{"formula": "VF4", "sg": "I4/mmm", "xc": "r2SCAN+U+rVV10 shifted to the HSE06 gap", "lowest photon energy with direct absorption coefficient α_dir ≥ 1 μm⁻¹ [eV]": 5.60, "calculated optical absorption onset relative to Eg [eV]": 1.75, "lowest photon energy with direct absorption coefficient α_dir ≥ 10 μm⁻¹ [eV]": 5.64, "direct absorption coefficient at 589 nm [per μm]": 0.00, "theoretical maximum power conversion efficiency of a 0.5 μm thick solar cell from direct absorption [%]": 0.0}
{"formula": "Mg₂Te₃O₈", "sg": "C2/c", "xc": "r2SCAN shifted to the HSE06 gap", "lowest photon energy with direct absorption coefficient α_dir ≥ 1 μm⁻¹ [eV]": 4.86, "calculated optical absorption onset relative to Eg [eV]": 0.09, "lowest photon energy with direct absorption coefficient α_dir ≥ 10 μm⁻¹ [eV]": 5.13, "direct absorption coefficient at 589 nm [per μm]": 0.00, "theoretical maximum power conversion efficiency of a 0.5 μm thick solar cell from direct absorption [%]": 0.0}
{"formula": "MoMgCsCl₆", "sg": "P312", "xc": "r2SCAN+U+rVV10 shifted to the HSE06 gap", "lowest photon energy with direct absorption coefficient α_dir ≥ 1 μm⁻¹ [eV]": 4.14, "calculated optical absorption onset relative to Eg [eV]": 0.42, "lowest photon energy with direct absorption coefficient α_dir ≥ 10 μm⁻¹ [eV]": 5.32, "direct absorption coefficient at 589 nm [per μm]": 0.00, "theoretical maximum power conversion efficiency of a 0.5 μm thick solar cell from direct absorption [%]": 0.0}
{"formula": "Ta₇LuO₁₉", "sg": "P6̄c2", "xc": "r2SCAN shifted to the HSE06 gap", "lowest photon energy with direct absorption coefficient α_dir ≥ 1 μm⁻¹ [eV]": 4.95, "calculated optical absorption onset relative to Eg [eV]": 0.10, "lowest photon energy with direct absorption coefficient α_dir ≥ 10 μm⁻¹ [eV]": 5.28, "direct absorption coefficient at 589 nm [per μm]": 0.00, "theoretical maximum power conversion efficiency of a 0.5 μm thick solar cell from direct absorption [%]": 0.0}
{"formula": "Rb4Ac3InO8", "sg": "R-3m", "xc": "r2SCAN shifted to the HSE06 gap", "lowest photon energy with direct absorption coefficient α_dir ≥ 1 μm⁻¹ [eV]": 3.34, "calculated optical absorption onset relative to Eg [eV]": 0.44, "lowest photon energy with direct absorption coefficient α_dir ≥ 10 μm⁻¹ [eV]": 4.70, "direct absorption coefficient at 589 nm [per μm]": 0.00, "theoretical maximum power conversion efficiency of a 0.5 μm thick solar cell from direct absorption [%]": 3.1}
{"formula": "YBi2InO6", "sg": "P21/c", "xc": "r2SCAN shifted to the HSE06 gap", "lowest photon energy with direct absorption coefficient α_dir ≥ 1 μm⁻¹ [eV]": 4.12, "calculated optical absorption onset relative to Eg [eV]": 0.11, "lowest photon energy with direct absorption coefficient α_dir ≥ 10 μm⁻¹ [eV]": 4.45, "direct absorption coefficient at 589 nm [per μm]": 0.00, "theoretical maximum power conversion efficiency of a 0.5 μm thick solar cell from direct absorption [%]": 0.0}
{"formula": "LiAcO₄Te", "sg": "P2₁/m", "xc": "r2SCAN shifted to the HSE06 gap", "lowest photon energy with direct absorption coefficient α_dir ≥ 1 μm⁻¹ [eV]": 4.12, "calculated optical absorption onset relative to Eg [eV]": 0.07, "lowest photon energy with direct absorption coefficient α_dir ≥ 10 μm⁻¹ [eV]": 4.19, "direct absorption coefficient at 589 nm [per μm]": 0.00, "theoretical maximum power conversion efficiency of a 0.5 μm thick solar cell from direct absorption [%]": 0.0}
{"formula": "MoOF", "sg": "C2/m", "xc": "r2SCAN+U+rVV10 shifted to the HSE06 gap", "lowest photon energy with direct absorption coefficient α_dir ≥ 1 μm⁻¹ [eV]": 2.95, "calculated optical absorption onset relative to Eg [eV]": 0.19, "lowest photon energy with direct absorption coefficient α_dir ≥ 10 μm⁻¹ [eV]": 3.34, "direct absorption coefficient at 589 nm [per μm]": 0.00, "theoretical maximum power conversion efficiency of a 0.5 μm thick solar cell from direct absorption [%]": 4.9}
{"formula": "BaCd₂As₂O₈", "sg": "R3̄", "xc": "r2SCAN shifted to the HSE06 gap", "lowest photon energy with direct absorption coefficient α_dir ≥ 1 μm⁻¹ [eV]": 4.58, "calculated optical absorption onset relative to Eg [eV]": 0.79, "lowest photon energy with direct absorption coefficient α_dir ≥ 10 μm⁻¹ [eV]": 5.19, "direct absorption coefficient at 589 nm [per μm]": 0.00, "theoretical maximum power conversion efficiency of a 0.5 μm thick solar cell from direct absorption [%]": 0.1}
{"formula": "Rb3NaCo2Br8", "sg": "P-3m1", "xc": "r2SCAN+U+rVV10 shifted to the HSE06 gap", "lowest photon energy with direct absorption coefficient α_dir ≥ 1 μm⁻¹ [eV]": 4.25, "calculated optical absorption onset relative to Eg [eV]": 0.13, "lowest photon energy with direct absorption coefficient α_dir ≥ 10 μm⁻¹ [eV]": 4.51, "direct absorption coefficient at 589 nm [per μm]": 0.00, "theoretical maximum power conversion efficiency of a 0.5 μm thick solar cell from direct absorption [%]": 0.0}
{"formula": "Cs2RbBiCl6", "sg": "P21/c", "xc": "r2SCAN shifted to the HSE06 gap + SOC", "lowest photon energy with direct absorption coefficient α_dir ≥ 1 μm⁻¹ [eV]": 3.92, "calculated optical absorption onset relative to Eg [eV]": 0.02, "lowest photon energy with direct absorption coefficient α_dir ≥ 10 μm⁻¹ [eV]": 3.95, "direct absorption coefficient at 589 nm [per μm]": 0.00, "theoretical maximum power conversion efficiency of a 0.5 μm thick solar cell from direct absorption [%]": 0.1}
{"formula": "C₆H₁₈Cl₂N₂O₄", "sg": "P1", "xc": "r2SCAN+rVV10 shifted to the HSE06 gap", "lowest photon energy with direct absorption coefficient α_dir ≥ 1 μm⁻¹ [eV]": 6.68, "calculated optical absorption onset relative to Eg [eV]": 0.17, "lowest photon energy with direct absorption coefficient α_dir ≥ 10 μm⁻¹ [eV]": 7.86, "direct absorption coefficient at 589 nm [per μm]": 0.00, "theoretical maximum power conversion efficiency of a 0.5 μm thick solar cell from direct absorption [%]": 0.0}
{"formula": "PbHfAs₂O₈", "sg": "C2/m", "xc": "r2SCAN shifted to the HSE06 gap", "lowest photon energy with direct absorption coefficient α_dir ≥ 1 μm⁻¹ [eV]": 5.61, "calculated optical absorption onset relative to Eg [eV]": 0.29, "lowest photon energy with direct absorption coefficient α_dir ≥ 10 μm⁻¹ [eV]": 5.86, "direct absorption coefficient at 589 nm [per μm]": 0.00, "theoretical maximum power conversion efficiency of a 0.5 μm thick solar cell from direct absorption [%]": 0.0}
{"formula": "LiVSi2O6", "sg": "P21/c", "xc": "r2SCAN+U shifted to the HSE06 gap", "lowest photon energy with direct absorption coefficient α_dir ≥ 1 μm⁻¹ [eV]": 3.53, "calculated optical absorption onset relative to Eg [eV]": 0.13, "lowest photon energy with direct absorption coefficient α_dir ≥ 10 μm⁻¹ [eV]": 5.60, "direct absorption coefficient at 589 nm [per μm]": 0.00, "theoretical maximum power conversion efficiency of a 0.5 μm thick solar cell from direct absorption [%]": 0.5}
{"formula": "InNaSiF₆", "sg": "P312", "xc": "r2SCAN shifted to the HSE06 gap", "lowest photon energy with direct absorption coefficient α_dir ≥ 1 μm⁻¹ [eV]": 5.46, "calculated optical absorption onset relative to Eg [eV]": 0.17, "lowest photon energy with direct absorption coefficient α_dir ≥ 10 μm⁻¹ [eV]": 5.49, "direct absorption coefficient at 589 nm [per μm]": 0.00, "theoretical maximum power conversion efficiency of a 0.5 μm thick solar cell from direct absorption [%]": 0.0}
{"formula": "Li₂TeO₃", "sg": "P1̄", "xc": "r2SCAN+rVV10 shifted to the HSE06 gap", "lowest photon energy with direct absorption coefficient α_dir ≥ 1 μm⁻¹ [eV]": 4.80, "calculated optical absorption onset relative to Eg [eV]": 0.17, "lowest photon energy with direct absorption coefficient α_dir ≥ 10 μm⁻¹ [eV]": 4.92, "direct absorption coefficient at 589 nm [per μm]": 0.00, "theoretical maximum power conversion efficiency of a 0.5 μm thick solar cell from direct absorption [%]": 0.0}
{"formula": "Gd₆SeO₁₂", "sg": "R3̄", "xc": "r2SCAN shifted to the HSE06 gap", "lowest photon energy with direct absorption coefficient α_dir ≥ 1 μm⁻¹ [eV]": 3.98, "calculated optical absorption onset relative to Eg [eV]": 0.30, "lowest photon energy with direct absorption coefficient α_dir ≥ 10 μm⁻¹ [eV]": 5.73, "direct absorption coefficient at 589 nm [per μm]": 0.00, "theoretical maximum power conversion efficiency of a 0.5 μm thick solar cell from direct absorption [%]": 0.1}
{"formula": "NdTlP₂S₇", "sg": "P2₁/c", "xc": "r2SCAN+rVV10 shifted to the HSE06 gap", "remark": "4f levels left out", "lowest photon energy with direct absorption coefficient α_dir ≥ 1 μm⁻¹ [eV]": 3.60, "calculated optical absorption onset relative to Eg [eV]": 0.25, "lowest photon energy with direct absorption coefficient α_dir ≥ 10 μm⁻¹ [eV]": 3.94, "direct absorption coefficient at 589 nm [per μm]": 0.00, "theoretical maximum power conversion efficiency of a 0.5 μm thick solar cell from direct absorption [%]": 1.0}
{"formula": "CeCsCl₄", "sg": "Cmcm", "xc": "r2SCAN+U shifted to the HSE06 gap", "lowest photon energy with direct absorption coefficient α_dir ≥ 1 μm⁻¹ [eV]": 6.05, "calculated optical absorption onset relative to Eg [eV]": 1.29, "lowest photon energy with direct absorption coefficient α_dir ≥ 10 μm⁻¹ [eV]": 7.56, "direct absorption coefficient at 589 nm [per μm]": 0.00, "theoretical maximum power conversion efficiency of a 0.5 μm thick solar cell from direct absorption [%]": 0.0}
{"formula": "NpY₂Cs₂S₆", "sg": "C2/m", "xc": "r2SCAN+rVV10 shifted to the HSE06 gap", "lowest photon energy with direct absorption coefficient α_dir ≥ 1 μm⁻¹ [eV]": 3.23, "calculated optical absorption onset relative to Eg [eV]": 0.19, "lowest photon energy with direct absorption coefficient α_dir ≥ 10 μm⁻¹ [eV]": 4.00, "direct absorption coefficient at 589 nm [per μm]": 0.00, "theoretical maximum power conversion efficiency of a 0.5 μm thick solar cell from direct absorption [%]": 1.5}
{"formula": "MnLiRbI₄", "sg": "I4̄", "xc": "r2SCAN+U+rVV10 shifted to the HSE06 gap", "lowest photon energy with direct absorption coefficient α_dir ≥ 1 μm⁻¹ [eV]": 4.15, "calculated optical absorption onset relative to Eg [eV]": 0.08, "lowest photon energy with direct absorption coefficient α_dir ≥ 10 μm⁻¹ [eV]": 4.82, "direct absorption coefficient at 589 nm [per μm]": 0.00, "theoretical maximum power conversion efficiency of a 0.5 μm thick solar cell from direct absorption [%]": 0.0}
{"formula": "Li2O2", "sg": "C2/m", "xc": "r2SCAN shifted to the HSE06 gap", "lowest photon energy with direct absorption coefficient α_dir ≥ 1 μm⁻¹ [eV]": 5.13, "calculated optical absorption onset relative to Eg [eV]": 0.23, "lowest photon energy with direct absorption coefficient α_dir ≥ 10 μm⁻¹ [eV]": 5.86, "direct absorption coefficient at 589 nm [per μm]": 0.00, "theoretical maximum power conversion efficiency of a 0.5 μm thick solar cell from direct absorption [%]": 0.0}
{"formula": "C₈H₁₁N₃O₃S", "sg": "P1̄", "xc": "r2SCAN+rVV10 shifted to the HSE06 gap", "lowest photon energy with direct absorption coefficient α_dir ≥ 1 μm⁻¹ [eV]": 4.76, "calculated optical absorption onset relative to Eg [eV]": 0.04, "lowest photon energy with direct absorption coefficient α_dir ≥ 10 μm⁻¹ [eV]": 4.88, "direct absorption coefficient at 589 nm [per μm]": 0.00, "theoretical maximum power conversion efficiency of a 0.5 μm thick solar cell from direct absorption [%]": 0.0}
{"formula": "ZrNpLi₂O₆", "sg": "R3", "xc": "r2SCAN shifted to the HSE06 gap", "lowest photon energy with direct absorption coefficient α_dir ≥ 1 μm⁻¹ [eV]": 4.55, "calculated optical absorption onset relative to Eg [eV]": 0.65, "lowest photon energy with direct absorption coefficient α_dir ≥ 10 μm⁻¹ [eV]": 4.76, "direct absorption coefficient at 589 nm [per μm]": 0.00, "theoretical maximum power conversion efficiency of a 0.5 μm thick solar cell from direct absorption [%]": 0.0}
{"formula": "C₉H₈N₂O₂S", "sg": "P2₁", "xc": "r2SCAN+rVV10 shifted to the HSE06 gap", "lowest photon energy with direct absorption coefficient α_dir ≥ 1 μm⁻¹ [eV]": 4.59, "calculated optical absorption onset relative to Eg [eV]": 0.06, "lowest photon energy with direct absorption coefficient α_dir ≥ 10 μm⁻¹ [eV]": 4.67, "direct absorption coefficient at 589 nm [per μm]": 0.00, "theoretical maximum power conversion efficiency of a 0.5 μm thick solar cell from direct absorption [%]": 0.0}
{"formula": "Na2SrMg(PO4)2", "sg": "C2/c", "xc": "r2SCAN shifted to the HSE06 gap", "lowest photon energy with direct absorption coefficient α_dir ≥ 1 μm⁻¹ [eV]": 7.77, "calculated optical absorption onset relative to Eg [eV]": 0.64, "lowest photon energy with direct absorption coefficient α_dir ≥ 10 μm⁻¹ [eV]": 8.84, "direct absorption coefficient at 589 nm [per μm]": 0.00, "theoretical maximum power conversion efficiency of a 0.5 μm thick solar cell from direct absorption [%]": 0.0}
{"formula": "BH3Se", "sg": "Pmc21", "xc": "r2SCAN+rVV10 shifted to the HSE06 gap", "lowest photon energy with direct absorption coefficient α_dir ≥ 1 μm⁻¹ [eV]": 5.83, "calculated optical absorption onset relative to Eg [eV]": 0.37, "lowest photon energy with direct absorption coefficient α_dir ≥ 10 μm⁻¹ [eV]": 6.07, "direct absorption coefficient at 589 nm [per μm]": 0.00, "theoretical maximum power conversion efficiency of a 0.5 μm thick solar cell from direct absorption [%]": 0.0}
{"formula": "PuPO₄ monazite", "xc": "r2SCAN shifted to the HSE06 gap", "lowest photon energy with direct absorption coefficient α_dir ≥ 1 μm⁻¹ [eV]": 3.51, "calculated optical absorption onset relative to Eg [eV]": 0.03, "lowest photon energy with direct absorption coefficient α_dir ≥ 10 μm⁻¹ [eV]": 6.78, "direct absorption coefficient at 589 nm [per μm]": 0.00, "theoretical maximum power conversion efficiency of a 0.5 μm thick solar cell from direct absorption [%]": 1.2}
{"formula": "C₉H₁₀ClNO", "sg": "P1̄", "xc": "r2SCAN+rVV10 shifted to the HSE06 gap", "lowest photon energy with direct absorption coefficient α_dir ≥ 1 μm⁻¹ [eV]": 2.85, "calculated optical absorption onset relative to Eg [eV]": 0.06, "lowest photon energy with direct absorption coefficient α_dir ≥ 10 μm⁻¹ [eV]": 2.92, "direct absorption coefficient at 589 nm [per μm]": 0.00, "theoretical maximum power conversion efficiency of a 0.5 μm thick solar cell from direct absorption [%]": 6.1}
{"formula": "CuSr₂F₆", "sg": "Pba2", "xc": "r2SCAN shifted to the HSE06 gap", "lowest photon energy with direct absorption coefficient α_dir ≥ 1 μm⁻¹ [eV]": 4.58, "calculated optical absorption onset relative to Eg [eV]": 0.02, "lowest photon energy with direct absorption coefficient α_dir ≥ 10 μm⁻¹ [eV]": 7.91, "direct absorption coefficient at 589 nm [per μm]": 0.00, "theoretical maximum power conversion efficiency of a 0.5 μm thick solar cell from direct absorption [%]": 0.0}
{"formula": "BaMgMoF7", "sg": "P21/c", "xc": "r2SCAN+U shifted to the HSE06 gap", "lowest photon energy with direct absorption coefficient α_dir ≥ 1 μm⁻¹ [eV]": 6.74, "calculated optical absorption onset relative to Eg [eV]": 2.13, "lowest photon energy with direct absorption coefficient α_dir ≥ 10 μm⁻¹ [eV]": 7.76, "direct absorption coefficient at 589 nm [per μm]": 0.00, "theoretical maximum power conversion efficiency of a 0.5 μm thick solar cell from direct absorption [%]": 0.0}
{"formula": "C4H5O3F3", "sg": "C2", "xc": "r2SCAN+rVV10 shifted to the HSE06 gap", "lowest photon energy with direct absorption coefficient α_dir ≥ 1 μm⁻¹ [eV]": 7.05, "calculated optical absorption onset relative to Eg [eV]": 0.08, "lowest photon energy with direct absorption coefficient α_dir ≥ 10 μm⁻¹ [eV]": 8.28, "direct absorption coefficient at 589 nm [per μm]": 0.00, "theoretical maximum power conversion efficiency of a 0.5 μm thick solar cell from direct absorption [%]": 0.0}